| compound | symmetry | theory | volume [Å³ per atom] |
|---|---|---|---|
| monoclinic BaSrPtI | P2_1/m, No. 11 | PET-MAD-S 1.6 (machine-learned potential) | 34.8 |